First-principles data

Compound	Space group	Case	Theory	Result
rock-salt NbC	Fm-3m	+1.6% biaxial strain in the (110) plane, other dimensions held	MS-PBEl	average DOS within approximately ±0.2 eV of the Fermi level 0.365 states/eV per atom; mean Fermi velocity ⟨v$_{F}$⟩ 8.134 10⁵ m/s; E(ε) − E(0) 12.54 meV atom⁻¹; average in-plane stress (tensile positive) 11.13 GPa
Zr$_{2}$CrAg	P4/mmm, no. 123	ε$_{biax}$ = -1% in the (001) plane	SevenNet-l3i5 (machine-learned potential)	E(ε) − E(0) 1.109 meV atom⁻¹; average in-plane stress (tensile positive) -0.952 GPa
marcasite-type NiAs$_{2}$	-	ε$_{biax}$ = +2.25% in the (001) plane	r2SCAN+rVV10	average DOS within approximately ±0.2 eV of the Fermi level 0.389 states/eV per atom; E(ε) − E(0) 9.749 meV atom⁻¹; average in-plane stress (tensile positive) 4.389 GPa
BaNiPb$_{3}$	I4mm, no. 107	-	PBEsol	K$_{0}$ 54 GPa
Cr$_{2}$NbVO$_{8}$	Pmmm, no. 47	-	PBEsol	formation energy per atom -2.27 eV per atom
HgCu$_{7}$	Fm-3m, no. 225	-	GFN1-xTB (tight binding)	G$_{Hill}$ 10.70 GPa; Young's modulus E in the Hill approximation 30.26 GPa; C$_{11}$ 65.72 GPa; C$_{12}$ 55.13 GPa; C$_{44}$ 17.08 GPa; polycrystalline Poisson's ratio ν (Hill average) 0.414
BaCoZnAl	R3m, no. 160	-	vdW-DF	volume 23.6 A^3/atom
Li$_{2}$MnZrSe$_{4}$	P2/m, no. 10	collinear AFM, moments changing sign from one (100) plane to the next	r²SCAN	volume 20.5 A^3/atom